| formula | space group | system | functional | remark | calculated energy gap [eV] | measured |
|---|---|---|---|---|---|---|
| Cd₃ZnS₃Se | Pmm2, orthorhombic | - | HSE | - | 2.01 | - |
| CdHg4ZnS6 | Cm | - | HISS | - | 1.43 | - |
| Ta₁₀W | C2/m, monoclinic | (001)-oriented surface, 18.5 Å thick film | HSE | - | 0.00 | - |
| CdZn₂S₂Se | R3m, rhombohedral | - | r2SCAN+D4 | - | 1.25 | - |
| β-RbCuC₂ | - | (110)-oriented surface, 6.3 Å thick film | HSE | - | 3.41 | - |
| TiMo₂NbC₄ | C2/m, monoclinic | (010)-oriented surface, 6.1 Å thick film | GGA-PBEsol | - | 0.00 | - |
| zinc-blende CdSe | - | - | DFT-LDA | - | 0.37 | band gap = 1.7 eV (sphalerite, 300 K, direct) |
| La₃AuS₆ | P1̄, triclinic | (110)-oriented surface, 14.2 Å thick film | HISS+SOC | - | 1.98 | - |
| CdI2-type SiS₂ | P3̄m1, trigonal | - | rVV10 | - | 1.32 | - |
| ScTaS₄ | P2/m, monoclinic | atomically thin sheet, thickness of 3 layers | r2SCAN-L | - | 0.33 | - |
| In₂GaP₂As | I4̄m2, tetragonal | - | HSEsol | - | 1.10 | - |
| InAlBP₃ | Imm2, orthorhombic | (010)-oriented surface, 9.2 Å thick film | GGA-PBEsol | - | 0.00 | - |
| Fe₂Pd₆Ag | C2/m, monoclinic | (001)-oriented surface, 7.6 Å thick film | HSE | - | 0.00 | - |
| SrCO₃ | Ama2, orthorhombic | - | r2SCAN+D4 | - | 5.29 | - |
| Sr₄BiTe₂Br | I4/mmm, tetragonal | (100)-oriented surface, 16.4 Å thick film | GGA-PBEsol | - | 0.93 | - |
| InCrO3 | Pnma | (001) surface, 10.3 Å film | HISS | not the ground state | 3.45 | - |
| ordered NiTe₀.₅Se₁.₅ | R3̄m, rhombohedral | - | DFT-LDA | - | 0.00 | - |
| Mg3Hf2TaN6 | C2/m | (100) surface, 6.6 Å film | r²SCAN | - | 0.00 | - |
| PtAu₄Ag | Cmc2₁, orthorhombic | - | HISS | - | 0.00 | - |
| BaBi₂O₄ | R3̄m, rhombohedral | atomically thin sheet, thickness of 3 layers | HSE06+D3 | - | 3.31 | - |
| Au₈Sb | I4/mmm, tetragonal | (110)-oriented surface, 12.6 Å thick film | optB88-vdW | - | 0.00 | - |
| HfCoNiIn | F4̄3m, cubic | - | HSE | - | 0.00 | - |
| Nb₂O₂F₃ | C2/c, monoclinic | (001)-oriented surface, 8.1 Å thick film | HSE | - | 0.00 | - |
| TaMo3 | Immm | - | optB88-vdW | - | 0.00 | - |